- α-cristobalite SiO2(101) slab bearing 4.9 single silanols (≡Si-OH) per square nanometer of surface, band of the rock of CH2 bonded to C and Mo (mixed with the rock of CH3 bonded to C; one mode per cell) at the reacting site after the step O-MoCl4* + BEt3 → O-MoEtCl3* + BEt2Cl (earlier: MoCl5 binds at O-H and loses Cl as HCl), 1.6 nm² surface cell: r2SCAN+rVV10 (remark: such values missed their lab check in r2SCAN+rVV10; the product may have lower forms) ω_harm 773 cm^-1, ω_harm (D in place of H) 568 cm^-1
- (10-10) surface of β-Si3N4 bearing 4.5 NH2 and 4.5 NH per square nanometer, band of the symmetric N-H stretch of hydrogen-bonded NH2 bonded to Si (one mode per cell) at the reacting site after the step N-H* + SiMe3(NMe2) → N-SiMe3* + HNMe2, 1.3 nm² surface cell: HSE06-D3(BJ) (remark: such values missed their lab check in r2SCAN+rVV10; the product may have lower forms) ω_harm 3480 cm^-1
- bare molybdenum (110) substrate, loss peak (mostly the symmetric stretch of H bonded to Mo and Si) in the infrared difference spectrum (after less before, reacting groups only, field normal to the surface, 20 cm-1 line width) of the step SiH3* → SiH2* + H* (earlier: SiH4 dissociates at its bond to H), 1.1 nm² surface cell: r2SCAN+rVV10 (remark: such values missed their lab check in r2SCAN+rVV10; the product may have lower forms) ω_harm 1509 cm^-1
- diamond-cubic germanium [No. 227], defect pair of a substitutional P impurity and a substitutional Sn impurity (P_Ge–Sn_Ge), at the measured lattice, charge +1, C3v symmetry, local vibrational mode: the highest of 2, 2-fold degenerate: DFT-PBEsol harmonic wavenumber for a supercell of 64 lattice sites with single-k-point sampling 333 cm^-1
- 2H-WS2 [P63/mmc], C on S's site next to a vacancy of S, 2H polytype, at the measured lattice, charge -1, Cs but nearly C3v symmetry, local vibrational mode: the 2nd highest of 3, mainly a stretch of W-C: RPBE harmonic vibrational wavenumber 747 cm^-1
- o-hafnium oxide [No. 29], N-for-O substitution (N_O), charge +1, at a 3-fold site of O, C1 symmetry, local vibrational mode: the only one: DFT-r2SCAN (remark: its lab check passed, but had no case like this; may lie within the host's longitudinal optical band) harmonic vibrational wavenumber 799 cm^-1
- bare MgO(100) surface with no adsorbates, band of the rock of CH3 bonded to Mg and Si (mixed with the rock of CH3 bonded to Si; the lower in wavenumber of 2 such; 2 modes per cell) at the reacting site after the step SiMe3(NMe2) → SiMe3* + NMe2*, 1.4 nm² surface cell: rev-vdW-DF2 (remark: such values missed their lab check in r2SCAN+rVV10; the product may have lower forms) intensity-weighted mean harmonic frequency 682 cm^-1
- wurtzite GaN [P63mc], Ca on Ga's site next to interstitial F, charge -2, Cs symmetry, local vibrational mode: the 2nd highest of 8 found about its light atoms, mostly of atoms other than the defect's F: RPBE at r2SCAN's lattice (remark: further local modes may be missing) harmonic vibrational wavenumber 785 cm^-1
- a-InGaZnO4 (6.9 OH/nm²), loss peak (mostly the O-H stretch of hydrogen-bonded OH bonded to In and Zn) in the infrared difference spectrum (after less before, reacting groups only, field normal to the surface, 20 cm-1 line width) of the step O-H* + AlMe3 → O-AlMe2* + CH4, 1.2 nm² surface cell: r2SCAN+rVV10 (remark: such values missed their lab check in r2SCAN+rVV10; one small patch, and a learned potential made the glass; the product may have lower forms) ω_harm 3684 cm^-1
- rutile germanium dioxide, defect pair of an Al-for-Ge substitution and the H interstitial (Al_Ge–H_i), charge 0, C1 symmetry, local vibrational mode: the 2nd highest of 4, a bend or wag of H across its bond to O: RPBE at r2SCAN's lattice harmonic vibrational wavenumber 1245 cm^-1
- HfZrO4 [Pc], Si on Hf's site next to a vacancy of Hf, polar orthorhombic phase, Hf and Zr in alternate (001) planes, charge -4, C1 symmetry, local vibrational mode: the highest of 3, mainly a stretch of O-Si: PBEsol at r2SCAN's lattice (remark: its lab check passed, but had no case like this) harmonic vibrational wavenumber 1016 cm^-1
- (2×1)-reconstructed Si(100) surface with each dimer capped by one NH2 and one H and all NH2 on the same side of the row, band of the umbrella of CH3 bonded to C (mixed with the wag of CH2 bonded to C and N; 3 modes per cell) at the reacting site after the step N-H* + Hf(NEtMe)4 → N-Hf(NEtMe)3* + HNEtMe, 1.2 nm² surface cell: DFT-PBEsol (remark: the product may have lower forms) intensity-weighted mean harmonic frequency 1321 cm^-1
- bare iridium (111) substrate, band of the symmetric Mo-F stretch of F bonded to Ir and Mo (mixed with the Ir-Mo stretch of Mo bonded to five F and Ir; skeletal bend at Mo bonded to five F and Ir; the lower in wavenumber of 2 such; one mode per cell) at the reacting site after the step MoF6 → MoF5* + F*, 1.0 nm² surface cell: rev-vdW-DF2 (remark: such values missed their lab check in r2SCAN+rVV10; the product may have lower forms) ω_harm 297 cm^-1
- bare Ru(0001), band of the wag of H bonded to Ru and Si (the higher in wavenumber of 2 such; one mode per cell) at the reacting site before the step SiH3* → SiH2* + H* (earlier: SiH4 dissociates at its bond to H), 1.0 nm² cell: r2SCAN+rVV10 (remark: such values missed their lab check in r2SCAN+rVV10; other bonds also changed, which the equation doesn't show) ω_harm 393 cm^-1, ω_harm (D in place of H) 283 cm^-1
- 4H-SiC [P63mc], B on Si's site next to P on Si's site, 4H polytype, charge 0, Cs symmetry, local vibrational mode: the 3rd highest of 3 found about its light atoms, in a phonon gap: HSE06 at r2SCAN's lattice (remark: its lab check passed, but had no case like this; the defect has a further local mode, which wasn't calculated) harmonic vibrational wavenumber 702 cm^-1
- hydroxylated h-La2O3(0001) (10.0 OH nm⁻²), loss peak (mostly the O-H stretch of weakly hydrogen-bonded OH bonded to three La; the lower in wavenumber of 2 such) in the infrared difference spectrum (after less before, reacting groups only, field normal to the surface, 20 cm-1 line width) of the step O-HfCl3* + H2O → O-HfCl2(OH)* + HCl (earlier: HfCl4 binds at O-H and loses Cl as HCl), 1.2 nm² surface cell: r2SCAN+rVV10 (remark: such values missed their lab check in r2SCAN+rVV10; one of several forms of this termination; the product may have lower forms) ω_harm 3679 cm^-1
- 2H-tungsten diselenide, defect pair of a Ta-for-W substitution and the H interstitial (Ta_W–H_i), 2H polytype, at the measured lattice, charge 0, C2v symmetry, local vibrational mode: the highest of 3: DFT-PBEsol harmonic vibrational wavenumber 1394 cm^-1